Calculations on triclinic KFeH4P4O14 (P-1, #2) with r2SCAN+U+rVV10 yield an elastic constant (C24) of -16.0 GPa, an elastic constant (C25) of -2.4 GPa, an elastic constant (C26) of -12.5 GPa, an elastic constant (C34) of -13.0 GPa, an elastic constant (C35) of 2.0 GPa and an elastic constant (C36) of -20.4 GPa.

Calculations on trigonal Ba3Fe2TiO9 (P-3m1, #164) with r2SCAN+U yield an elastic constant (C11) of 248 GPa, an elastic constant (C12) of 90.3 GPa, an elastic constant (C13) of 71.2 GPa, an elastic constant (C33) of 279 GPa, an elastic constant (C44) of 59.9 GPa and an elastic constant (C14) of -6.6 GPa.

Calculations on orthorhombic magnesium orthogermanate (Pnma, #62) with r2SCAN yield an elastic constant (C44) of 67.1 GPa, an elastic constant (C55) of 73.7 GPa and an elastic constant (C66) of 59.8 GPa.

With r2SCAN+rVV10, we obtain for monoclinic La6As2PSe3 (C2/m, #12) an elastic constant (C44) of 75.9 GPa, an elastic constant (C55) of 34.6 GPa, an elastic constant (C66) of 30.1 GPa, an elastic constant (C15) of 21.7 GPa, an elastic constant (C25) of -11.2 GPa and an elastic constant (C35) of -8.2 GPa.

With r2SCAN, we obtain for ZrFe2Zn20 (Fd-3m) an elastic constant (C11) of 160 GPa, an elastic constant (C12) of 75.3 GPa and an elastic constant (C44) of 61.7 GPa.

With r2SCAN+U, we obtain for monoclinic CaFeO2Cl (C2/m, #12) an elastic constant (C11) of 137 GPa, an elastic constant (C12) of 69.9 GPa, an elastic constant (C13) of 44.0 GPa, an elastic constant (C22) of 133 GPa, an elastic constant (C23) of 51.9 GPa and an elastic constant (C33) of 86.0 GPa.

Calculations on monoclinic La2Pt6Sn (C2/m, #12) with r2SCAN yield an elastic constant (C46) of -3.2 GPa.

With r2SCAN, we obtain for orthorhombic SbO2F (Pnna, #52) an elastic constant (C11) of 219 GPa, an elastic constant (C12) of 20.0 GPa, an elastic constant (C13) of 70.2 GPa, an elastic constant (C22) of 60.0 GPa, an elastic constant (C23) of 31.2 GPa and an elastic constant (C33) of 131 GPa.

Calculations on monoclinic CsBS3O11 (P21/c, #14) with r2SCAN yield an elastic constant (C11) of 20.4 GPa, an elastic constant (C12) of 10.1 GPa, an elastic constant (C13) of 8.2 GPa, an elastic constant (C22) of 13.5 GPa, an elastic constant (C23) of 8.6 GPa and an elastic constant (C33) of 30.5 GPa.

Calculations on CuAuSn2 (P-3m1) with r2SCAN yield an elastic constant (C11) of 122 GPa, an elastic constant (C12) of 78.5 GPa, an elastic constant (C13) of 58.5 GPa, an elastic constant (C33) of 170 GPa, an elastic constant (C44) of 43.4 GPa and an elastic constant (C14) of 7.1 GPa.

With r2SCAN, we obtain for orthorhombic Zr5Al2Te2 (Cmce, #64) an elastic constant (C11) of 168 GPa, an elastic constant (C12) of 74.7 GPa, an elastic constant (C13) of 62.7 GPa, an elastic constant (C22) of 205 GPa, an elastic constant (C23) of 47.7 GPa and an elastic constant (C33) of 208 GPa.

Calculations on tetragonal VPd2Cu (I4/mmm, #139) with r2SCAN yield an elastic constant (C11) of 231 GPa, an elastic constant (C12) of 146 GPa, an elastic constant (C13) of 139 GPa, an elastic constant (C33) of 250 GPa, an elastic constant (C44) of 102 GPa and an elastic constant (C66) of 129 GPa.

With r2SCAN, we obtain for orthorhombic TiTa6Nb (Amm2, #38) an elastic constant (C44) of 46.6 GPa, an elastic constant (C55) of 60.1 GPa and an elastic constant (C66) of 61.1 GPa.

Calculations on monoclinic La4Ni2Pd5 (P2/m, #10) with r2SCAN yield an elastic constant (C46) of 1.1 GPa.

Calculations on Ta12MoO33 (C2) with r2SCAN yield an elastic constant (C44) of 55.4 GPa, an elastic constant (C55) of 97.8 GPa, an elastic constant (C66) of 52.2 GPa, an elastic constant (C15) of -53.9 GPa, an elastic constant (C25) of -3.6 GPa and an elastic constant (C35) of 59.9 GPa.

Calculations on cubic Nb6AlTe (Pm-3, #200) with r2SCAN yield an elastic constant (C11) of 274 GPa, an elastic constant (C12) of 121 GPa and an elastic constant (C44) of 64.8 GPa.

Calculations on monoclinic lithium vanadium pyrophosphate (P21, #4) with r2SCAN+U yield an elastic constant (C11) of 155 GPa, an elastic constant (C12) of 41.6 GPa, an elastic constant (C13) of 48.1 GPa, an elastic constant (C22) of 120 GPa, an elastic constant (C23) of 52.2 GPa and an elastic constant (C33) of 132 GPa.

With r2SCAN, we obtain for orthorhombic TmRuB2 (Pnma, #62) an elastic constant (C11) of 347 GPa, an elastic constant (C12) of 84.4 GPa, an elastic constant (C13) of 132 GPa, an elastic constant (C22) of 402 GPa, an elastic constant (C23) of 151 GPa and an elastic constant (C33) of 348 GPa.

With r2SCAN, we obtain for triclinic CdSnGeAsP (P1, #1) an elastic constant (C24) of 2.1 GPa, an elastic constant (C25) of 0.6 GPa, an elastic constant (C26) of 2.8 GPa, an elastic constant (C34) of 3.4 GPa, an elastic constant (C35) of -1.2 GPa and an elastic constant (C36) of -1.2 GPa.

Calculations on CsUVO6 (P21/c) with r2SCAN yield an elastic constant (C46) of -4.7 GPa.

With r2SCAN, we obtain for monoclinic La8Rh2C (C2/m, #12) an elastic constant (C44) of 12.0 GPa, an elastic constant (C55) of 17.8 GPa, an elastic constant (C66) of 12.8 GPa, an elastic constant (C15) of -8.1 GPa, an elastic constant (C25) of -7.0 GPa and an elastic constant (C35) of -3.3 GPa.

Calculations on tetragonal La3Sn4Bi (I4/mcm, #140) with r2SCAN yield an elastic constant (C11) of 95.0 GPa, an elastic constant (C12) of 38.6 GPa, an elastic constant (C13) of 32.4 GPa, an elastic constant (C33) of 98.3 GPa, an elastic constant (C44) of 22.6 GPa and an elastic constant (C66) of 28.1 GPa.

With r2SCAN, we obtain for Lu2CoAl3 (P63/mmc) an elastic constant (C11) of 195 GPa, an elastic constant (C12) of 55.9 GPa, an elastic constant (C13) of 43.7 GPa, an elastic constant (C33) of 193 GPa and an elastic constant (C44) of 74.8 GPa.

With r2SCAN, we obtain for MnAuSe4 (P2/m) an elastic constant (C46) of -9.0 GPa.

With r2SCAN, we obtain for orthorhombic Al4GeS7 (Pmn21, #31) an elastic constant (C11) of 52.8 GPa, an elastic constant (C12) of 19.1 GPa, an elastic constant (C13) of 7.3 GPa, an elastic constant (C22) of 56.8 GPa, an elastic constant (C23) of 8.0 GPa and an elastic constant (C33) of 55.6 GPa.

With r2SCAN+rVV10, we obtain for triclinic C14H14Cl2CuN2O2 (P-1, #2) an elastic constant (C44) of 10.5 GPa, an elastic constant (C55) of 7.5 GPa, an elastic constant (C66) of 4.7 GPa, an elastic constant (C14) of 1.1 GPa, an elastic constant (C15) of 8.7 GPa and an elastic constant (C16) of 4.4 GPa.

Calculations on Hf3NiIr2ZnGa2 (Amm2) with r2SCAN yield an elastic constant (C44) of 77.2 GPa, an elastic constant (C55) of 107 GPa and an elastic constant (C66) of 104 GPa.

Calculations on triclinic Nb2VSe6 (P-1, #2) with r2SCAN+rVV10 yield an elastic constant (C24) of -1.7 GPa, an elastic constant (C25) of 0.5 GPa, an elastic constant (C26) of -0.5 GPa, an elastic constant (C34) of -18.9 GPa, an elastic constant (C35) of 0.5 GPa and an elastic constant (C36) of -1.0 GPa.

With r2SCAN+U, we obtain for PdCrO2 delafossite an elastic constant (C11) of 259 GPa, an elastic constant (C12) of 106 GPa, an elastic constant (C13) of 134 GPa, an elastic constant (C33) of 546 GPa, an elastic constant (C44) of 47.3 GPa and an elastic constant (C14) of -5.1 GPa.

With r2SCAN+rVV10, we obtain for C7H8O2S (P-1) an elastic constant (C24) of -0.2 GPa, an elastic constant (C25) of 1.9 GPa, an elastic constant (C26) of 0.0 GPa, an elastic constant (C34) of 8.3 GPa, an elastic constant (C35) of 0.7 GPa and an elastic constant (C36) of 1.0 GPa.

With r2SCAN, we obtain for monoclinic Ba3Zn2Si2 (C2/m, #12) an elastic constant (C44) of 9.7 GPa, an elastic constant (C55) of 18.3 GPa, an elastic constant (C66) of 16.7 GPa, an elastic constant (C15) of 5.1 GPa, an elastic constant (C25) of 0.6 GPa and an elastic constant (C35) of 11.2 GPa.

Calculations on monoclinic HfVO4F (C2/m, #12) with r2SCAN yield an elastic constant (C11) of 230 GPa, an elastic constant (C12) of 69.8 GPa, an elastic constant (C13) of 123 GPa, an elastic constant (C22) of 265 GPa, an elastic constant (C23) of 61.7 GPa and an elastic constant (C33) of 237 GPa.